Simulation summary

| formula | symmetry | system | method | remark | substitutional energy [eV] |
|---|---|---|---|---|---|
| cubic ZrP2O7 | Pa-3 | nitrogen incorporated on the oxygen sublattice (next to 2 P), 1 in every 28 substituted | PBEsol | doubtful: it includes the strain energy of another functional's geometry | 4.55 |
| Ge3Si3N8 | C2 | carbon incorporated on the nitrogen sublattice (site 2 of 4), 1 in every 16 substituted | PBE | doubtful: it includes the strain energy of another functional's geometry | 2.55 |
| L12 PtNi3 | - | silver incorporated on the platinum sublattice, 1 in every 8 substituted | PBE | - | 1.08 |
| PbSiC2 | P-4m2 | Al substituting for Pb, 1 in 8 | PET-OMat-S (machine-learned potential) | - | -2.98 |
| rutile (TiO2) | - | fluorine incorporated on the oxygen sublattice, doped at 1 in 16, biaxially strained by -1.2% in the (001) plane | r2SCAN | doubtful: it includes the strain energy of another functional's geometry | -0.37 |
| Cd2Zn3S4Se | Cm | arsenic incorporated on the sulfur sublattice (site 4 of 4), 1 in every 12 substituted | PET-OMat-S+D3(BJ) (machine-learned potential) | - | 2.33 |
| D022 ZrAl3 | I4/mmm | Hg substituting for Al (site 2 of 2), 1 in 27 | r2SCAN | doubtful: it includes the strain energy of another functional's geometry | 1.04 |
| Ag2ClBr | R-3m | lead incorporated on the silver sublattice, 1 in every 14 substituted | PBEsol | - | 0.07 |
| Al2NP | P3m1 | sulfur incorporated on the nitrogen sublattice, 1 in every 9 substituted | PBE+D3 | doubtful: it includes the strain energy of another functional's geometry | 0.07 |
| Sn2SiGe3 | P3m1 | Ga substituting for Sn (next to 3 Ge and 1 Si), 1 in 8 | LDA | - | -0.13 |
| Sn3S5Se | P3m1 | bismuth incorporated on the selenium sublattice, 1 in every 4 substituted | PET-OMAD-S+D3(BJ) (machine-learned potential) | - | 1.05 |
| marcasite-type OsAs2 | - | carbon incorporated on the arsenic sublattice, 1 in every 16 substituted | PBEsol | - | 3.88 |
| 6H-SiC | - | arsenic incorporated on the carbon sublattice (site 1 of 3), 1 in every 24 substituted | r2SCAN | doubtful: it includes the strain energy of another functional's geometry | 4.43 |
| GaAlP2 | P3m1 | tin incorporated on the phosphorus sublattice (next to 3 Al and 1 Ga), 1 in every 18 substituted | SevenNet-l3i5 (machine-learned potential) | - | 2.06 |
| HfTe2 | Fd-3m | titanium incorporated on the hafnium sublattice, 1 in every 16 substituted | r2SCAN+rVV10 | doubtful: it includes the strain energy of another functional's geometry | 0.53 |
| HfWN2 | P-6m2 | tin incorporated on the tungsten sublattice, 1 in every 9 substituted | r2SCAN | - | 4.19 |